At the PBEsol level, ordered PbSe0.5Te0.5 (R3m, #160) shows a formation energy of -0.2 eV per atom.
According to PBE+D3, HgNO3 (mercury(I) nitrate) (R3m, #160) (remark: doubtful: it includes the strain energy of another functional's geometry) has a formation energy of -0.2 eV per atom.